DFT results

Y2Pt6P in R-3m, (0001) surface, 22.7 Å film | HSE06 | E_vac − E_F: 4.67 eV
trigonal MgY2Rh3 in No. 164, (10-10) surface plane, d_slab = 12.1 Å | rev-vdW-DF2 (remark: doubtful: it includes the strain energy of another functional's geometry) | specific surface energy: 1.73 J m⁻²
monoclinic PtCo2Ir2Al5 in No. 8 | PBEsol | average volume per atom: 12.8 Å³ per atom
NbSn2S6, neutral S-on-Sn antisite defect (SSn) in a sheet, 27 atoms per supercell, pure elements as reference | MACE-MPA-0 (machine-learned potential) | formation energy: 2.36 eV
tetragonal Y2CrPt3Si4 in No. 115 | PBEsol | DOS within ~0.4 eV of E_F: 0.412 states/eV per atom | spin polarization P close to the Fermi level: -2.87 % | largest local magnetic moment (spin contribution): 2.057 μB
Ta2VO6 in P42/mnm, (100) surface, 9.5 Å film | PBEsol (remark: not the ground state) | specific surface energy: 1.30 J m⁻²
cubic Ni3Bi2Se2 in No. 199, P replacing Se (PSe), on 1 of 8 sublattice sites | PBEsol | DOS within ~0.4 eV of E_F: 0.424 states/eV per atom
orthorhombic ordered ScPt2Si0.5Ge0.5 in No. 38 | HSE06 | incompressibility: 183 GPa
monoclinic K2Sn3Te5 in No. 12, (100) surface plane, d_slab = 13.6 Å | HSE06 | conduction band minimum below the vacuum level: 3.40 eV
zircon (ZrSiO4), Sb replacing Zr (SbZr), on 1 of 8 sublattice sites | r2SCAN+D3(BJ) | total spin magnetic moment of the cell: 1 μB | largest local magnetic moment (spin contribution): 0.272 μB
tetragonal Fe2AlB2 in No. 127 | PBEsol+DMFT | largest long-lived d-shell local moment in the paramagnetic state: 0.733 μB | largest instantaneous d-electron local moment: 1.771 μB | quasiparticle mass enhancement factor m*/m_b: 2.408
Ba2AuSb in Fm-3m, (110) surface, 11.5 Å film | r²SCAN | specific surface energy: 0.49 J m⁻²